Simulation summary

Cu2MnV3O8 (space group P31c, no. 159); DFT (r2SCAN); magnetic moment 0.57 μB per atom
TiZr2N3 (space group P-3m1); DFT (PBE); lattice constant a 3.178 Å; lattice constant c 7.745 Å; density 6.674 g/cm³; mean distance to the nearest neighbour 2.228 Å
LuLaIr6B4 (space group P6/mmm, no. 191); PET-OMat-S (machine-learned potential); shear modulus (Hill average) 113.8 GPa; Young's modulus (Hill average) 295.2 GPa; elastic constant C11 428.7 GPa; elastic constant C12 118.5 GPa; elastic constant C13 198.8 GPa; elastic constant C33 298.1 GPa
ZrTiGe2Si2 (space group C2, no. 5); DFT (PBE); calculated band gap 0.00 eV
Na6AsPS4Se4 (space group P1, no. 1), +0.5% (001) biaxial strain; PET-OMAD-S+D3(BJ) (machine-learned potential); energy relative to the unstrained cell 0.188 meV/atom; mean in-plane stress, positive in tension 0.266 GPa
Sr2TiSnO6 (space group I4/m), +1% uniaxial strain along [110]; DFT (PBE); energy relative to the unstrained cell 0.797 meV/atom; uniaxial stress, positive in tension 2.138 GPa
Ta7Ni6C8 (space group P6/m, no. 175); DFT (PBE); volume 11.4 Å³ per atom
Sn3Ge5 (space group P3m1, no. 156); DFT (PBEsol); lattice constant a 4.238 Å; lattice constant c 13.93 Å; density 5.513 g/cm³; mean distance to the nearest neighbour 2.542 Å
GaAl5P5Sb (space group Cm, no. 8); PET-OMat-S (machine-learned potential); bulk modulus 73 GPa
MnFePd3Ni3 (space group P4mm), -1.5% biaxial strain in the (001) plane; MACE-MPA-0 (machine-learned potential); volume 13.1 Å³ per atom
hafnium titanate (space group Pmmn, no. 59); B3LYP; calculated smallest direct gap 4.068 eV
Cu3O4 (space group I41/amd); DFT (r2SCAN); volume 10.4 Å³ per atom
AlYIn2O6 (space group P3m1, no. 156), at a pressure of 9 GPa; DFT (PBEsol); volume 11.2 Å³ per atom
anatase-type tin dioxide; DFT (PBE); lowest optical phonon at the zone centre (negative if imaginary) 139.8 cm⁻¹; mean electronic relative permittivity 4.301; long-wavelength refractive index (mean over directions) 2.074; vs experiment: SnO2 (rutile, P42/mnm): electronic permittivity = 4 (directional average); SnO2 (tetragonal, P42/mnm): refractive index = 1.997 (293 K)
FeBi2O4 (space group P4/ncc, no. 130); PBE+U; volume 16.4 Å³ per atom
Pb4S3Se (space group R-3m, no. 166); PBE0; calculated smallest direct gap 1.469 eV